Computed values

Calculations on Pb2FeWO6 [Fm-3m] (on the lattice of Ba2FeWO6) with r2SCAN yield a density of states within about 0.2 eV of the Fermi energy of 0.237 states/eV per atom, a spin polarization ratio near the Fermi energy of -100 % and a maximum spin magnetic moment on a single atom of 3.807 μB.
With r²SCAN+rVV10, we obtain for Sc2CrMn2Fe [C2/m, monoclinic] (remark: doubtful: the run may have ended in a false, metastable or unconverged electronic or spin state) a density of states within about 0.2 eV of the Fermi energy of 1.355 states/eV per atom, a spin polarization ratio near the Fermi energy of -52.69 % and a maximum spin magnetic moment on a single atom of 3.345 μB.
With r²SCAN-L, we obtain for HfRh [Cmcm, orthorhombic] a density of states within about 0.2 eV of the Fermi energy of 0.592 states/eV per atom and an average electron speed at the Fermi level of 4.209 10⁵ m/s.
With r2SCAN, we obtain for TiNiGa [P-62m, hexagonal] a density of states within about 0.2 eV of the Fermi energy of 0.595 states/eV per atom.